Computed values

α-GaN, Fe-Mg pair (Fe_Ga–Mg_Ga), charge -1, spin 5/2, about Cs symmetry, nucleus: Ga with 4 N at 1.91 to 1.96 Å, 3.21 Å from the atom with the most spin, mean of 2 alike
functional: r2SCAN on HSE06 geometries
⁶⁹Ga nuclear quadrupole coupling eQV_zz/h: -10.7 MHz
local spin population from Voronoi analysis: 0.010 electrons